Calculated properties

We ran HSE on As on Si's site next to Mg on Si's site in alpha-quartz SiO2 [P3221] (charge 0, spin 1/2, about C1 symmetry, nucleus: O with 2 Si at 1.61 to 1.63 Å, 5.03 Å from the atom with the most spin) (remark: HSE06, which gave the structure, may spread the hole too far) and found that its p-projected spin magnetization within the atom's PAW sphere is 0.021 electrons.